crystal	space group	system	theory	surface energy [J/m²]
Y2ZnAs4	P-4m2	(110) surface	DFT-PBEsol	0.9